Calculated properties

r2SCAN predicts that neutral Pd$_{Ta}$ in ZnPd$_9$Ta$_2$ (P4/mmm, no. 123) (24-atom supercell) has a mean outward displacement of first-shell atoms from the defect site of 0.026 Å and a greatest distance moved by any host atom of 0.097 Å. PBEsol gives neutral Cr$_{Pd}$ (next to 4 Cr and 8 Pd) in Pd$_6$CrV (P4/mmm, no. 123) (32-atom supercell) a mean outward displacement of first-shell atoms from the defect site of -0.007 Å and a greatest distance moved by any host atom of 0.076 Å. r2SCAN predicts that neutral Rh$_{Hf}$ in Rh$_3$Hf$_2$Y (P4/mmm, no. 123) (24-atom supercell) has a mean outward displacement of first-shell atoms from the defect site of 0.084 Å and a greatest distance moved by any host atom of 0.395 Å. HSE06 predicts that a neutral Cd-on-Zn antisite (next to 4 Se) in Cd4Zn2Se5Te (P3m1) (36-atom cell) has a mean outward displacement of first-shell atoms from the defect site of 0.141 Å and a greatest distance moved by any host atom of 0.149 Å. HSE06 predicts that neutral V$_{Al}$ (site 2 of 2) in Al$_6$GaAs$_7$ (R3, no. 146) (56-atom supercell) has a mean outward displacement of first-shell atoms from the defect site of -0.048 Å and a greatest distance moved by any host atom of 0.084 Å. r2SCAN+D3(BJ) gives neutral V$_{I}$ (next to 2 Zn) in ordered Cd$_{0.5}$Zn$_{0.5}$I$_2$ (P$\bar{4}$m2, no. 115) (24-atom supercell) a mean outward displacement of first-shell atoms from the defect site of 1.115 Å and a greatest distance moved by any host atom of 1.116 Å. r2SCAN gives a neutral Hg-on-In antisite (next to 2 Hg and 4 Te) in In4HgTe3 (P2/c) (32-atom cell) a mean outward displacement of first-shell atoms from the defect site of 0.048 Å and a greatest distance moved by any host atom of 0.091 Å. r2SCAN+D3(BJ) predicts that neutral V$_{Se}$ (site 3 of 7) in SnHf$_3$SSe$_7$ (P3m1, no. 156) (36-atom supercell) has a mean outward displacement of first-shell atoms from the defect site of 0.382 Å and a greatest distance moved by any host atom of 0.400 Å. PBEsol gives neutral V$_{Cu}$ in CuCo$_3$N (Pm$\bar{3}$m, no. 221) (35-atom supercell) a mean outward displacement of first-shell atoms from the defect site of 0.009 Å and a greatest distance moved by any host atom of 0.013 Å. r2SCAN gives neutral Ir$_{Mn}$ in IrRuMnNb (F$\bar{4}$3m, no. 216) (32-atom supercell) a mean outward displacement of first-shell atoms from the defect site of 0.060 Å and a greatest distance moved by any host atom of 0.242 Å. r2SCAN gives a neutral Ru vacancy (next to 8 Ti) in Ti2Ru3Ga (P4/mmm) (24-atom cell) a mean outward displacement of first-shell atoms from the defect site of 0.000 Å and a greatest distance moved by any host atom of 0.042 Å. r2SCAN predicts that neutral V$_{Ca}$ (3-fold site) in Cu$_2$Ca$_2$Sr (Cc, no. 9) (30-atom supercell) has a mean outward displacement of first-shell atoms from the defect site of 0.021 Å and a greatest distance moved by any host atom of 0.171 Å. PBEsol gives a neutral Ta vacancy in TaCo2B4 (Immm) (35-atom cell) a mean outward displacement of first-shell atoms from the defect site of -0.060 Å and a greatest distance moved by any host atom of 0.097 Å. r2SCAN predicts that neutral V$_{Ge}$ in Ta$_2$Ti$_3$Ge$_3$ (P6$_3$/mcm, no. 193) (32-atom supercell) has a mean outward displacement of first-shell atoms from the defect site of -0.056 Å and a greatest distance moved by any host atom of 0.272 Å. r2SCAN predicts that neutral P$_{Ga}$ (site 2 of 5) in ordered In$_{0.375}$Ga$_{0.625}$P (Cm, no. 8) (48-atom supercell) has a mean outward displacement of first-shell atoms from the defect site of 0.043 Å and a greatest distance moved by any host atom of 0.162 Å. r2SCAN gives neutral V$_{Pt}$ (site 1 of 5) in Pd$_7$Pt$_5$ (Cm, no. 8) (36-atom supercell) a mean outward displacement of first-shell atoms from the defect site of -0.062 Å and a greatest distance moved by any host atom of 0.105 Å.